DFT results

compound; space group; system; functional; remark; work function Φ [eV]; expt.
BiSbSTe2; R3m; nanosheet, 3L; PBE+D4; doubtful; 5.82; -
ZrSeTe; -; sheet, under -2% of biaxial strain in its plane; PBE; doubtful; 4.95; -
NbW2; Cmmm; (010) facet, 4.5 Å thin film; PBE; -; 4.53; -
MoCrAl; I4mm; (110) facet, 8.8 Å thin film; r2SCAN; doubtful; 4.89; -
Tl2O; -; F_O in a sheet, substituted fraction x = 1/12; LDA; doubtful; 3.81; -
SnO2; -; (100)-oriented slab, thickness ≈ 11 Å, S substituted for the outermost O; PBEsol; -; 5.70; -
AgAl6; R-3; (11-20) facet, 7.5 Å thin film; PBEsol; -; 4.20; -
AgCuNiSn; F-43m; (110) facet, 8.9 Å thin film; PBE; -; 4.35; -
Ta2AsP; Imm2; (010) facet, 8.4 Å thin film; LDA; -; 4.94; -
B20 CoSi; P213; (001) surface, 6.6 Å film; LAK; -; 4.49; CoSi (P213): work function 4.87 eV (polycrystal)
Co2Pd; Immm; (100) facet, 3.9 Å thin film; vdW-DF; -; 4.18; -
CoNiB2; P2_1/m; (100) facet, 11.1 Å thin film; PBE; -; 4.90; -
TiGeSi; Fdd2; (100) surface, 3.7 Å film; BLYP; -; 3.69; -
RuNiAl3; I4mm; (110) surface, 8.7 Å film; PBE; -; 4.58; -
CaB6; Pm-3m; (110) facet, 8.8 Å thin film; HSE06; -; 5.06; CaB6 (Pm-3m): work function 2.86 eV (Richardson constant 2.6 A/cm2K2)
In4GaTe5; C2/m; (100) surface, 18.6 Å film; PBEsol; -; 4.36; -